First-principles data

crystal; symmetry; theory; remark; average DOS within approximately ±0.4 eV of the Fermi level [states/eV per atom]; spin polarization near the Fermi level [%]; max. atomic spin moment m_s [μ_B]
Cr3CAs; Cmcm; DFT (PBEsol); not the ground state; 1.015; -0.86; 0.544